Calculated properties

PbGeSi14C4 (P1); HSE06 (remark: doubtful: it includes the strain energy of another functional's geometry); energy of mixing from GeSi7C2 and PbSi7C2 in the Cm structure 0.631 meV/atom